Calculated properties

HoOs2Si2 (holmium osmium silicide) [I4/mmm] was studied in r²SCAN, where its elastic constant (C11) equals 302 GPa, its elastic constant (C12) equals 111 GPa, its elastic constant (C13) equals 135 GPa, its elastic constant (C33) equals 272 GPa, its elastic constant (C44) equals 89.1 GPa and its elastic constant (C66) equals 119 GPa.
Within r²SCAN, NaCaP3O9 [P-1] is found to have an elastic constant (C24) of -4.0 GPa, an elastic constant (C25) of 2.3 GPa, an elastic constant (C26) of 3.6 GPa, an elastic constant (C34) of 1.8 GPa, an elastic constant (C35) of 9.7 GPa and an elastic constant (C36) of 2.0 GPa.
Within r²SCAN, NbNi4P16 [C2/c] is found to have an elastic constant (C46) of -3.3 GPa.
Ca5Ag4Sn intermetallic [P4/mmm] was studied in r²SCAN, where its elastic constant (C11) equals 55.8 GPa, its elastic constant (C12) equals 34.1 GPa, its elastic constant (C13) equals 32.0 GPa, its elastic constant (C33) equals 59.8 GPa, its elastic constant (C44) equals 23.7 GPa and its elastic constant (C66) equals 20.7 GPa.